First-principles data

* La₄Se₃Sn (space group I4/mmm, No. 139): OFR2 atomic volume 29.3 Å3/atom